Calculated properties

Formula	Symmetry	Case	Functional	Remark	Relative energy E_rel (reference: Fmm2 ordering) [meV atom⁻¹]
Al2Ga2SbPAs2	No. 5	-	GGA-PBEsol	-	8.694
Na3PS2Se2	Cc	Cc order	LAK	doubtful: it includes the strain energy of another functional's geometry	4.145
Li3PS2Se2	P-421m	Cmm2 order with 29% unlike pairs	PET-OMAD-S (machine-learned potential)	doubtful: the cells may differ in a second way, such as a distortion that only some of them made, so their differences needn't come from the stated change	-7.938
Ga2Tl2SeTe3	No. 28	-	WC	doubtful: it includes the strain energy of another functional's geometry	0.254
Mg6As2BiSb	Ama2	-	r²SCAN	doubtful: it includes the strain energy of another functional's geometry	5.729
Ga4TeSeS2	No. 8	-	AM05	doubtful: it includes the strain energy of another functional's geometry	-2.877
Al2In2As3P	No. 38	-	PBEsol+D3(BJ)	doubtful: it includes the strain energy of another functional's geometry	3.097
Al2Ga2Sb3As	No. 38	-	LDA	doubtful: it includes the strain energy of another functional's geometry	-1.077